Calculated properties

Compound, Symmetry, System, Method, Remark, Result
triclinic HfSe2I2, P-1, -, revM06, -, computed smallest direct gap 3.696 eV
monoclinic Ba4Sr3MgSi4, Pm, -, WC, doubtful: it includes the strain energy of another functional's geometry, formation energy -0.37 eV/atom
tetragonal Ti3Fe2Pt, P4/mmm, -, PET-OMat-S (machine-learned potential), -, volume 13.9 Å³/atom
monoclinic ordered Sn2.5Si0.5C2, Cm, -, DFT-PBEsol, -, volume 17.8 Å³/atom
KGaTe2, Cccm, -, PET-MAD-S 1.6 (machine-learned potential), without LO-TO splitting, highest zone-center phonon 237 cm-1
La2Y3LuO9, P3m1, -, SevenNet-0 (machine-learned potential), without LO-TO splitting, highest zone-center phonon 546 cm-1
triclinic Cu3AgAl3, P1, "P1 ordering, 42% unlike pairs", r2SCAN+SOC, doubtful: it includes the strain energy of another functional's geometry, formation energy -0.09 eV/atom
tetragonal SbPSe, P4/nmm, -, SCAN+rVV10, -, volume 22.7 Å³/atom
tetragonal Ca2CuInO3S, P4/nmm, -, MACE-MPA-0 (machine-learned potential), -, lowest optical phonon at the zone centre (negative if imaginary) -150.4 cm⁻¹
hcp Co, P63/mmc, -, DFT-PBEsol, -, lowest optical phonon at the zone centre (negative if imaginary) 161.6 cm⁻¹
monoclinic Sc4Te3S4, C2/m, keeping the Y4Te3S4 lattice, M06-HF, "doubtful: a control may not isolate what it is meant to, or may not be quite as described", computed smallest direct gap 6.233 eV
orthorhombic BeHgZnS3, Imm2, -, DFT-PBEsol, -, onset of strong absorption (10 per μm) 2.422 eV; reflectance at 589 nm 26.35 %; refractive index at 589 nm 3.094; extinction coefficient at 589 nm 0.206; refractive index at 193 nm 2.785; extinction coefficient at 193 nm 2.118